Compound  Space group  Functional  Result
MgMoS4  C2/m, monoclinic  vdW-DF3-opt2  enthalpy of formation -0.70 eV per atom
nickel nitrate  C2/c, monoclinic  r2SCAN+U+rVV10  calculated E_gap 3.34 eV
Mn4SnBi3  P63/mmc  r2SCAN+rVV10  largest site-resolved magnetic moment 4.03 Bohr magnetons; μ_0M_s 0.95 T; absolute DOS spin polarization at EF 20 %; energy of the lowest non-ferromagnetic order relative to the ferromagnetic state 94 meV per magnetic atom
RaBaGaTaO6  F-43m, cubic  DFT-r2SCAN  D_calc 8.81 g/cm^3; energy relative to competing phases 19 meV/atom; cohesive energy (E_coh) 6.08 eV per atom